r2SCAN on HSE06 geometries predicts that a complex of a Hf substitutional on Al and a Ge substitutional on Al (Hf_Al–Ge_Al) in AlN (charge +1, spin 1/2, about C1 symmetry, nucleus: Al with 4 N at 1.87 to 1.90 Å, 3.15 Å from the atom with the most spin) (remark: this charge is never the stable one) has a ²⁷Al quadrupolar coupling constant of -2.72 MHz and an atomic spin population (Voronoi partitioning) of 0.010 electrons.
PBEsol on HSE06 geometries gives a Si substitutional on Al (Si_Al) in theta-Al2O3 (charge 0, spin 1/2, on the Al site with 4 O at a mean 1.77 Å, about C1 symmetry, nucleus: Al with 6 O at 1.86 to 2.00 Å, 3.29 Å from the atom with the most spin) (remark: this charge is never the stable one) a ²⁷Al quadrupolar coupling constant of 2.61 MHz and an atomic spin population (Voronoi partitioning) of 0.012 electrons.